Computed values

crystal	symmetry	system	method	remark	result
ordered Cd0.5Zn0.5SnSb2	Ama2	-	DFT-r2SCAN	-	theoretical bandgap energy 0.0 eV
LaNi3GaB	P-31m	neutral vacancy on the Ga sublattice (V(Ga)), 36-atom host supercell, chemical potentials taken from the elemental phases	DFT-HSE06	doubtful: it includes the strain energy of another functional's geometry	defect formation enthalpy ΔHf 0.8 eV
Sc3CoIn2	P4/mmm	neutral vacancy on the Co sublattice (V(Co)), 24-atom host supercell, chemical potentials taken from the elemental phases	PET-OMat-S (machine-learned potential)	-	defect formation enthalpy ΔHf 1.2 eV
Y4FeZn3	P4/mmm	-	DFT-r2SCAN	doubtful: the run may have ended in a false, metastable or unconverged electronic or spin state	D(E) averaged from about 0.4 eV below to about 0.4 eV above EF 0.929 states/eV per atom; near-EF spin polarization -26.19 %
ordered Hf0.75Ti0.25C	Pmmm	-	DFT-r2SCAN	-	D(E) averaged from about 0.4 eV below to about 0.4 eV above EF 0.128 states/eV per atom
CaZnP	C2/m	-	PET-OMat-S (machine-learned potential)	-	ΔHf -0.8 eV/atom
MgZrIrIn	F-43m	(110) surface, 6.9 Å film	DFT (LDA)	-	workfunction 3.7 eV
Ta3B2	P4/mbm	Na substitutional on Ta (Na(Ta)) (12-fold site), 1 in every 18 substituted	BLYP	-	D(E) averaged from about 0.4 eV below to about 0.4 eV above EF 0.331 states/eV per atom
ordered In0.25Ga0.75As0.75Sb0.25	R3m	Cd substitutional on Ga (Cd(Ga)) (site 1 of 3), 1 in every 12 substituted	BEEF-vdW	-	D(E) averaged from about 0.4 eV below to about 0.4 eV above EF 0.093 states/eV per atom
AlFe19Si12	Amm2	-	DFT-HSE06	-	D(E) averaged from about 0.4 eV below to about 0.4 eV above EF 0.242 states/eV per atom; near-EF spin polarization -25.30 %; largest local spin magnetic moment μ_spin 2.666 μB
In10N2As5PSb2	Pm	-	DFT-PBEsol	-	mean As–neighbor distance (4 nearest neighbors) 2.606 angstrom; mean P–neighbor distance (4 nearest neighbors) 2.549 angstrom
Ti4Co7Ge6	Im-3m	Sc substitutional on Ti (Sc(Ti)), 1 in every 8 substituted	DFT-r2SCAN	-	substitution energy -0.7 eV
MgPtAl5	P4/mmm	neutral Mg-on-Pt antisite, 28-atom cell, from the pure elements	PET-MAD-S 1.6 (machine-learned potential)	-	defect formation enthalpy ΔHf 4.7 eV
BeCdGe2As4	I-4	Bi substitutional on Cd (Bi(Cd)), 1 in every 5 substituted	DFT-HSE06	-	theoretical HOMO-LUMO gap 0.000 eV
BaLaAu4	I-4m2	(100)-oriented surface, 4.2 Å thick film	HISS	-	workfunction 3.3 eV
CaAu2AgAl2	P-3m1	(11-20)-oriented surface, 6.6 Å thick film	rMS-RPBEl	-	D(E) averaged from about 0.2 eV below to about 0.2 eV above EF 0.466 states/eV per atom